Computed values

B2 AuMg in Pm-3m, +2.25% biaxial strain in the (001) plane by HSE12+SOC → calculated band gap E$_g$ 0.00 eV
tetragonal ZrRu$_4$Zn$_2$Ge in P4/mmm, #123 by DFT (r2SCAN) → ρ(300 K) 24.2 micro-ohm cm
tetragonal MnPtCu$_2$ in I4/mmm, #139 by WC → density of states within about 0.2 eV of the Fermi energy 0.422 states/eV per atom, Fermi velocity averaged over the Fermi surface 5.829 10⁵ m/s, DOS spin polarization near E$_F$ -14.82 %, highest spin magnetic moment among all atomic sites 3.676 μB
rhombohedral Ca$_2$BiBr in R$\bar{3}$m, #166, [0001] axis strained uniaxially by +2% by DFT (LDA) → lowest zone-center optical phonon frequency (negative if imaginary) 48.05 cm^-1
trigonal Ga$_3$Al$_2$BAs$_6$ in P3m1, #156, biaxially strained by -0.8% in the (0001) plane by DFT (r2SCAN) → strain energy per atom 1.543 meV/atom, average in-plane stress (tensile positive) -1.466 GPa
orthorhombic MnFe$_2$Ga$_3$ in Cmmm, #65 by MACE-MPA-0 (machine-learned potential) → shear modulus (VRH average) 51.37 GPa, Young's modulus E in the Hill approximation 136.4 GPa, ν$_H$ 0.328, speed of sound (longitudinal, polycrystalline) 5.054 km s⁻¹, polycrystalline transverse sound velocity 2.559 km s⁻¹, θ$_D$ from the mean sound velocity 360.9 K
HfZrS2Te2 in Cm, +2% biaxial strain in the (100) plane, other dimensions held by r2SCAN+D3(BJ) (remark: without LO-TO splitting) → highest Γ-point phonon frequency 298 cm^-1
rhombohedral Mg$_2$LuNbO$_6$ in R3, #146 by r2SCAN+D3(BJ) (remark: doubtful) → hole conductivity effective mass (directional harmonic mean) 1.979 m₀
cubic Ca$_3$InO in Pm$\bar{3}$m, #221 by HSE12s → mean atomic volume 23.2 Å3/atom
rhombohedral VSiC$_2$ in R3m, #160, keeping the MoSiC$_2$ lattice by PBEsol+DMFT → largest long-lived d-shell local moment in the paramagnetic state 0.239 μB, largest instantaneous d-electron local moment 1.713 μB, mass enhancement factor 1.228
cubic BaCaZnCd in F$\bar{4}$3m, #216 by DFT (r2SCAN) → mean free path l$_e$ of conduction electrons at room temperature 3.579 nm
cubic IrAgCuAl in F$\bar{4}$3m, #216, keeping the IrPdCuAl lattice by DFT (r2SCAN) → density of states within about 0.2 eV of the Fermi energy 0.325 states/eV per atom, Fermi velocity averaged over the Fermi surface 8.021 10⁵ m/s
YSi2 in P6/mmm, -0.8% uniaxial strain along [0001] by hybrid DFT (HSE06) → density of states within about 0.2 eV of the Fermi energy 0.572 states/eV per atom, Fermi velocity averaged over the Fermi surface 6.833 10⁵ m/s, strain energy per atom 0.360 meV/atom, tension-positive uniaxial stress -0.770 GPa
rhombohedral K$_2$CdGeCl$_6$ in R3, #146 by DFT-PBEsol → CBM effective mass 0.41 m₀
cubic MgZrNi$_2$ in Fm$\bar{3}$m, #225 by EAM (force field) → lowest zone-center optical phonon frequency (negative if imaginary) 169.3 cm^-1
monoclinic Sn$_3$Pb$_3$Si$_4$Ge$_2$ in Cm, #8 by HISS → mixing energy relative to Sn$_3$Si$_2$Ge and Pb$_3$Si$_2$Ge in the Imm2 structure 8.453 meV/atom